DFT results

Compound & Symmetry & Functional & Threshold energy for direct absorption of 1 per micrometer [eV] & Computed absorption threshold measured from the band-gap energy [eV] & Threshold energy for direct absorption of 10 per micrometer [eV] & α$_{direct}$ at λ = 589 nm [per μm] & Theoretical maximum power conversion efficiency of a 0.5 μm thick solar cell from direct absorption [%] \\
\hline
Mn2TiO6 & C2/m & r2SCAN+U+rVV10 shifted to the HSE06 gap & 3.73 & 0.35 & 3.74 & 0.00 & 0.4 \\
C17H12BrNO & P-1 & r2SCAN+rVV10 shifted to the HSE06 gap & 3.53 & 0.01 & 3.60 & 0.00 & 1.1 \\
K2Mn(CO3)2 & R-3m & r2SCAN+U shifted to the HSE06 gap & 5.97 & 0.65 & 6.26 & 0.00 & 0.0 \\
Li$_2$HgS$_2$ & C2/m, No. 12 & r2SCAN shifted to the HSE06 gap & 3.79 & 0.36 & 4.33 & 0.00 & 0.3 \\
C$_{17}$H$_{26}$N$_2$O$_9$ & P1, No. 1 & r2SCAN+rVV10 shifted to the HSE06 gap & 5.89 & 0.04 & 6.92 & 0.00 & 0.0 \\
MgMn4O8 & C2/m & r2SCAN+U shifted to the HSE06 gap & 2.89 & 0.33 & 3.46 & 0.00 & 5.0 \\
KCeMnWO$_6$ & R3m, No. 160 & r2SCAN+U shifted to the HSE06 gap & 3.01 & 0.05 & 3.46 & 0.00 & 4.5 \\
Tutton's salt Cs$_2$Ni(SO$_4$)$_2$·6H$_2$O & - & r2SCAN+U shifted to the HSE06 gap & 6.61 & 0.25 & 8.98 & 0.00 & 0.0 \\
Zn(IO$_3$)(OH) & Cc, No. 9 & r2SCAN+rVV10 shifted to the HSE06 gap & 5.22 & 0.25 & 5.36 & 0.00 & 0.0 \\
C$_4$H$_8$BF$_4$N$_5$ & P$\bar{1}$, No. 2 & r2SCAN+rVV10 shifted to the HSE06 gap & 5.24 & 0.05 & 5.29 & 0.00 & 0.0 \\
SrAl2Cl8 & I41/acd & r2SCAN+rVV10 shifted to the HSE06 gap & 7.36 & 0.28 & 7.79 & 0.00 & 0.0 \\
trigonal Tl$_2$MoO$_4$ & - & r2SCAN shifted to the HSE06 gap & 4.25 & 0.18 & 4.25 & 0.00 & 0.0 \\